GGA-PBEsol gives CrF<sub>6</sub>Pt (P-1, No. 2) (lattice fixed to that of CuPtF<sub>6</sub>) (remark: doubtful: the gap is so narrow that the bands may be inverted) an electron band mass of 1.46 m_e.
r²SCAN gives Hf<sub>2</sub>O<sub>8</sub>SiTi (P2/m, No. 10) (at a pressure of 9 GPa) (remark: doubtful) an electron band mass of 1.37 m_e.
TASK gives Sc2VAsO8 (I-4) (remark: doubtful: the differences between the cells may be largely numerical noise or rounding) an electron band mass of 3.35 m_e.
GFN1-xTB (tight binding) predicts that BN (P-6m2, No. 187) (remark: doubtful) has an electron band mass of 1.53 m_e.
r2SCAN+rVV10 predicts that FeHf<sub>2</sub>PtSb<sub>2</sub> (I-42d, No. 122) (biaxially strained by -2.4% in the (001) plane) has an electron band mass of 1.87 m_e.
r²SCAN predicts that AlBiO<sub>3</sub> (C2/m, No. 12) (biaxially strained by +1% in the (001) plane) has an electron band mass of 0.74 m_e.
LDA predicts that γ-N has an electron band mass of 1.22 m_e.
r2SCAN+D3(BJ) gives C10H9BrClNO2 (P21) (at 4 GPa) an electron band mass of 2.45 m_e.